Computed values

* Pb<sub>6</sub>CdSnS<sub>8</sub> (#10), neutral Sn self-interstitial, 32-atom supercell: HSE06 hybrid DFT computed HOMO-LUMO energy gap ΔE<sub>HL</sub> 0.072 eV
* ScOF (scandium oxyfluoride) (#92), Cl-for-O substitution, 25% Cl-doped: DD-r2SCANH (remark: doubtful: the k-mesh, or the interpolation on it, may be too coarse) computed HOMO-LUMO energy gap ΔE<sub>HL</sub> 0.774 eV
* MgAl<sub>2</sub>O<sub>4</sub> (magnesium aluminum oxide) (#141), Au-for-Al substitution, 1 out of 8: revTPSS computed HOMO-LUMO energy gap ΔE<sub>HL</sub> 1.208 eV
* TiGeTe<sub>4</sub> (#36): DFT-LDA computed HOMO-LUMO energy gap ΔE<sub>HL</sub> 0.086 eV
* tetragonal AIS, Co-for-In substitution, 1 out of 8: DFT (PBEsol) computed HOMO-LUMO energy gap ΔE<sub>HL</sub> 0.000 eV
* Si<sub>5</sub>GeSn<sub>4</sub> (#119), P-for-Si substitution (site 3 of 3), 1 out of 15: TM computed HOMO-LUMO energy gap ΔE<sub>HL</sub> 0.000 eV
* Pb<sub>3</sub>Hf<sub>2</sub>SnO<sub>9</sub> (#156), Au-for-Pb substitution (site 3 of 3), 1 out of 9: HSE12s computed HOMO-LUMO energy gap ΔE<sub>HL</sub> 2.372 eV, total magnetization of the cell 1 μB, maximum local spin moment 0.442 μB
* CoSe (cobalt(II) selenide), S-for-Se substitution in a sheet, 1 out of 18: HSE06 hybrid DFT computed HOMO-LUMO energy gap ΔE<sub>HL</sub> 0.000 eV
* trirutile-type nickel tantalate, Ge-for-Ni substitution, 1 out of 4: HSE06 hybrid DFT computed HOMO-LUMO energy gap ΔE<sub>HL</sub> 1.728 eV, total magnetization of the cell 6 μB, maximum local spin moment 1.760 μB
* CsMnTe2 (P-1), neutral Te vacancy (3-fold site), 32-atom cell: B3LYP (remark: doubtful: the moment doesn't fit the electron count, so bands are partly filled on this k-mesh) computed HOMO-LUMO energy gap ΔE<sub>HL</sub> 0.000 eV, total magnetization of the cell 1 μB, maximum local spin moment 4.309 μB
* SrV<sub>2</sub>P<sub>4</sub>O<sub>14</sub> (#2), N-for-P substitution (site 1 of 2), 1 out of 8: HSE06 hybrid DFT computed HOMO-LUMO energy gap ΔE<sub>HL</sub> 1.829 eV, total magnetization of the cell 8 μB, maximum local spin moment 1.636 μB
* Hg4SSe3 (Pmn21): DFT (PBEsol) computed HOMO-LUMO energy gap ΔE<sub>HL</sub> 0.000 eV